DFT results

1. Hf4SSe6Te (Cm, no. 8), nanosheet, 2L: rVV10 cleaving energy 0.39 J/m2
2. In6TeS2Se3 (Cm, no. 8), nanosheet, 2L: rVV10 cleaving energy 0.34 J/m2
3. Sb2S2Te (R-3m, no. 166), nanosheet, 1L: HSE06+D3 cleaving energy 0.22 J/m2
4. BiSbSe2Te (R3m, no. 160), nanosheet, 2L: PET-OMAD-S+D3(BJ) (machine-learned potential) cleaving energy 0.71 J/m2
5. phosphonium bromide (PH4Br) (P4/nmm, no. 129), nanosheet, 2L: HSE06+D3 cleaving energy 0.78 J/m2
6. WMo2S6 (Cm, no. 8), nanosheet, 4L: rVV10 cleaving energy 0.48 J/m2
7. GeSSe (Pmm2, no. 25), nanosheet, 2L: optB88-vdW cleaving energy 0.38 J/m2
8. BaPb2C2O6F2 (R-3m), sheet, 1 layer: rVV10 cleaving energy 0.56 J/m2